alpha-gallium nitride, In atom occupying a Ga lattice site paired with a Fe atom occupying a Ga lattice site (InGa–FeGa), charge +1, spin 2, about Cs symmetry, nucleus: Ga with 4 N at 1.93 to 1.99 Å, 3.24 Å from the atom with the most spin, mean of 2 alike | r²SCAN on HSE06 geometries (remark: the isotropic part lacks core polarization; in a test radical the isotropic part was over 25% off the all-electron value) | isotropic hyperfine parameter a(⁶⁹Ga) 12.5 MHz | anisotropic part (A∥ − a<sub>iso</sub>)/2 of the ⁶⁹Ga hyperfine interaction 1.05 MHz